CaLa2Se3 (#164) by r2SCAN meta-GGA → bulk resistivity × MFP, c direction 96.45 10⁻¹⁶ Ω m²
CaGeN (#129) by r2SCAN meta-GGA (remark: doubtful) → bulk resistivity × MFP, c direction 122.6 10⁻¹⁶ Ω m²
SrCuSn3 (I4mm) by r2SCAN meta-GGA → bulk resistivity × MFP, c direction 68.27 10⁻¹⁶ Ω m²
Y3PS2 (#164) by r2SCAN meta-GGA → bulk resistivity × MFP, c direction 14.33 10⁻¹⁶ Ω m²
LaCuAl3 (#107), lattice fixed to that of LaAuAl3 by DFT (PBEsol) → bulk resistivity × MFP, c direction 25.05 10⁻¹⁶ Ω m²
Ba2CuAgN (#123) by r2SCAN meta-GGA → bulk resistivity × MFP, c direction 12.98 10⁻¹⁶ Ω m²
YGa2Ge2 (#164), lattice fixed to that of YAl2Ge2 by r2SCAN meta-GGA (remark: doubtful) → bulk resistivity × MFP, c direction 33.29 10⁻¹⁶ Ω m²
Nb3Rh2Pt (#123) by DFT (PBEsol) → bulk resistivity × MFP, c direction 7.632 10⁻¹⁶ Ω m², ν_VRH 0.327, speed of sound (longitudinal, polycrystalline) 5.576 km/s, transverse sound velocity vt of the polycrystalline aggregate 2.826 km/s, θD^el 378.4 K
TaIr2Cu (P4/mmm), on the lattice of TaCo2Cu by SG4 → bulk resistivity × MFP, c direction 26.66 10⁻¹⁶ Ω m²
Zr4RuPd (P4/mmm) by r2SCAN meta-GGA → bulk resistivity × MFP, c direction 18.28 10⁻¹⁶ Ω m²
ScSbSe (P4/nmm) by r2SCAN meta-GGA → bulk resistivity × MFP, c direction 167.3 10⁻¹⁶ Ω m²
CuAuSn (#166), lattice fixed to that of CuInSn by DFT (PBEsol) → bulk resistivity × MFP, c direction 14.38 10⁻¹⁶ Ω m²
SrLaPd2 (#123) by r2SCAN meta-GGA → bulk resistivity × MFP, c direction 17.15 10⁻¹⁶ Ω m²
InZrAg (P63/mmc), on the lattice of MgZrAg by r2SCAN meta-GGA → bulk resistivity × MFP, c direction 5.173 10⁻¹⁶ Ω m²
LaCu2P2 (#164) by r2SCAN meta-GGA → bulk resistivity × MFP, c direction 13.73 10⁻¹⁶ Ω m²
BaIrGe3 (#107) by r2SCAN meta-GGA → bulk resistivity × MFP, c direction 15.44 10⁻¹⁶ Ω m²
BaLa3Pd (#107) by DFT (PBEsol) → bulk resistivity × MFP, c direction 22.09 10⁻¹⁶ Ω m²
MgCdZn2 (#139) by r2SCAN meta-GGA → bulk resistivity × MFP, c direction 7.457 10⁻¹⁶ Ω m²
YIrCoSi2 (#119), lattice fixed to that of CaIrCoSi2 by r2SCAN meta-GGA → bulk resistivity × MFP, c direction 12.05 10⁻¹⁶ Ω m²
Mg2NbCu3 (#123) by r2SCAN meta-GGA → bulk resistivity × MFP, c direction 27.79 10⁻¹⁶ Ω m²
Ag2HfZn3 (#123), lattice fixed to that of Mg2HfZn3 by r2SCAN meta-GGA → bulk resistivity × MFP, c direction 15.09 10⁻¹⁶ Ω m²
Zr2In (#194) by r2SCAN meta-GGA → bulk resistivity × MFP, c direction 7.027 10⁻¹⁶ Ω m²
Ca2AgY (#99), lattice fixed to that of Ca2MgY by DFT (PBEsol) (remark: doubtful) → bulk resistivity × MFP, c direction 16.54 10⁻¹⁶ Ω m²
LaRuCoAs2 (I-4m2), on the lattice of SrRuCoAs2 by r2SCAN meta-GGA → bulk resistivity × MFP, c direction 13.33 10⁻¹⁶ Ω m²